Computed values

formula & space group & case & functional & remark & result \\
\hline
Pd6SiSb2 & P-62m, no. 189 & (10-10) facet, film 18.1 angstroms in thickness & MVS & - & mean density of states in a window of roughly ±0.2 eV centred on EF 0.316 states/eV per atom \\
RhCo2Ni & I4/mmm, no. 139 & - & r2SCAN & - & net magnetization 1.42 Bohr magnetons per atom \\
vanadium(IV) selenide & P-6m2, no. 187 & S_Se (site 1 of 4), 1/24 substitution & HISS & - & total magnetization of the cell 12 μB; maximum local spin moment 1.359 μB \\
Sc4Te4Se & C2/m, no. 12 & (110) facet, film 11.3 angstroms in thickness & PBEsol & - & mean density of states in a window of roughly ±0.2 eV centred on EF 0.533 states/eV per atom \\
Hf2ZrTiN4 & P4/mmm, no. 123 & Nb_Zr, 1/4 substitution & r2SCAN+SOC & - & mean density of states in a window of roughly ±0.4 eV centred on EF 0.366 states/eV per atom \\
BaPd2Sb2 & - & (100)-oriented film, around 7 angstroms thick, outermost palladium swapped out for nickel & HSEsol & doubtful & vacuum work function 3.74 eV \\
cubic perovskite barium metastannate & - & Ca_Sn, 1/8 substitution & HSE06 & doubtful & total magnetization of the cell 0.500 μB; maximum local spin moment 0.047 μB \\
V2Ti2O7 & C2/m, no. 12 & (010) facet, film 12.8 angstroms in thickness & r2SCAN & - & vacuum work function 4.72 eV \\